Simulation summary

At the r²SCAN on HSE06 geometries level, Zn on Si's site next to Zn on Si's site in diamond cubic Si (space group Fd-3m) (charge +1, spin 1/2, about C2h symmetry) (remark: probably depends on the cell's size; sensitive to the k-mesh) shows a total spin population on the Si atoms of 0.90 electrons and a total spin population on the Zn atoms of 0.10 electrons.
According to HISS, interstitial O in amorphous InGaZnO4 (at a site where it rests at charge 0 as a peroxide ion, with O bonded to In at 2.22 Å, and O bonded to Ga at 1.92 Å, Ga at 2.08 Å, In at 2.39 Å) (remark: a learned potential made the glass; not checked against measurements, and a related check on crystals missed; a single hole may be bound too weakly; one site in one model; includes a lasting rearrangement of the glass) has a (0/−1) acceptor level below the conduction band of 1.51 eV, a (−1/−2) double acceptor level below the conduction band of 1.75 eV, a (0/−1) acceptor level above the valence band of 2.05 eV and a (−1/−2) double acceptor level above the valence band of 1.80 eV.
At the r²SCAN+rVV10 level, the etch step (*N)2(*NH)SiF + H2O(g) + H2O(g) → (*N)2SiF(OH)···*NH2 + H2O(g) (H2O adding across the Si-N back bond (to *NH), with a second H2O as the proton's relay) on β-Si3N4 (0001) slab with 6.0 surface NH2 and 6.0 surface NH per square nanometer (1.50 nm² surface cell) shows a transition-state Bader charge of the reacting Si atom of 3.25 e and a transition-state Bader charge of the reacting N atom of -1.74 e.
At the transition-state theory with Eckart tunneling on PBE0-D3(BJ)//ωB97X-D3(BJ) level, the reaction of MoO2Cl2 with SiHCl3 to form MoO2(SiCl3)Cl and HCl in the gas phase (remark: not checked against measurements) shows a log₁₀ of the rate coefficient in cm³ molecule⁻¹ s⁻¹ at 100 °C in the high-pressure limit of -36.6, a log₁₀ of the rate coefficient in cm³ molecule⁻¹ s⁻¹ at 200 °C in the high-pressure limit of -31.9, a log₁₀ of the rate coefficient in cm³ molecule⁻¹ s⁻¹ at 300 °C in the high-pressure limit of -28.8 and a log₁₀ of the rate coefficient in cm³ molecule⁻¹ s⁻¹ at 400 °C in the high-pressure limit of -26.6.
At the r²SCAN+rVV10//rev-vdW-DF2 level, the reaction Ti(C6H6)2(g) + 3 Al(C2H5)3(g) → Al3Ti(s) + 2 C6H6(g) + 9 C2H4(g) + 9/2 H2(g) (remark: this method missed its lab check, putting depositions too far uphill) shows an electronic energy of reaction of 7.36 eV, a ΔrG at 200 °C, pi = 1 bar for every gas of -0.84 eV, a ΔrG at 300 °C, pi = 1 bar for every gas of -2.29 eV and a ΔrG at 400 °C, pi = 1 bar for every gas of -3.73 eV.
According to r²SCAN + T-matrix and Boltzmann transport, the Sb(B) defect in cubic BAs (space group F-43m) (charge-neutral) (remark: this method missed its lab check; rough, as it's largely extrapolated to long waves; rough, as its electronic state depends on the k-points; rough, as an atom is too loosely held to be harmonic) has a phononic thermal conductivity at 300 K with 1 × 10²¹ defects per cubic centimetre of 17.8 W/m·K.
At the ωB97M-V//ωB97X-D3(BJ) level, the splitting of a free SO2H2 molecule into neutral S(O)H2 and O fragments (remark: not checked against measurements) shows a BDE at 0 K of 4.29 eV.
At the ωB97M-V//ωB97X-D3(BJ) level, the gas-phase dissociation SiCl2(OMe2)⁺ → SiCl2⁺ + Me2O (remark: not checked against measurements) shows an energy change on dissociation at 0 K of 2.51 eV.
At the ωB97X-D3(BJ) level, the gas-phase ligand-exchange reaction NiCl2 + Al(CH3)3 → Ni(CH3)Cl + Al(CH3)2Cl shows a length of the reacting Ni–Cl bond in the first reactant of 2.07 Å, a Mayer bond order of the reacting Ni-Cl bond in the first reactant of 1.15, a Hirshfeld atomic charge on nickel in reactant 1 of 0.41 e, an internuclear distance of the reacting Al–C bond in the second reactant of 1.96 Å, a BO_Mayer(Al–C) of the reacting bond in reactant 2 of 1.05 and a Hirshfeld atomic charge q(Al) in the second reactant of 0.59 e.
At the r²SCAN+rVV10 level, vacancy-compensated Ca-doped ZrO2 in the antipolar Pbca structure, 3.12% Ca on cation sites, 1.56% V_O on O sites (epitaxial constraint: polar phase (111), biaxial strain +2%, orientation of lowest energy for this phase, 1 SQS, Zr31CaO63) (remark: not checked against measurements) shows an energy relative to the polar o-phase (Pca2_1) film of 0.0 meV per formula unit.
According to r²SCAN+rVV10//rev-vdW-DF2, SiH4* dissociation to SiH3* + H* at the (110) surface of tungsten (remark: the same calculation in rev-vdW-DF2 missed its lab check; it probably has a faster way to split) has an intrinsic activation energy of the surface step, from the adsorbed reactant of 0.02 eV and a transition-state energy referenced to the vapour-phase reactant of -3.15 eV.
According to r²SCAN+rVV10, wurtzite-type Ga0.75Sc0.25N with yttrium substituted on 16.7% of the cation sites (stress-free, Ga28Sc12Y8N48 SQS supercell, one configuration) has a density ρ of 5.180 g/cm^3, an effective polar phonon frequency perpendicular to c of 503 cm⁻¹ and an effective polar phonon frequency along c of 407 cm⁻¹.